Calculated properties

Task: estimate the HSE06@PBE result for the (010) surface of orthorhombic HfSiO4 in Cmmm (9.8 Å film).
Answer: electron affinity (EA) 5.13 eV

Q: What does rVV10 give for monoclinic Sn2GeZnO4 in Pm?
A: The average electron effective mass is 0.68 mₑ.